Computed values

Task: estimate the r2SCAN result for Sm2Cr2C3 [#12].
Answer: shear modulus 65.0 GPa, Young's modulus 170 GPa, Poisson ratio 0.31, density 7.40 g/cm³, hydrostatic bulk modulus 144 GPa and universal anisotropy index 0.84

Q: What does r2SCAN give for In5Ga7 [#1]?
A: The shear modulus is 14.3 GPa, the Young's modulus is 38.8 GPa, the Poisson ratio is 0.36, the density is 6.64 g/cm³, the hydrostatic bulk modulus is 44.4 GPa and the universal anisotropy index is 1.7.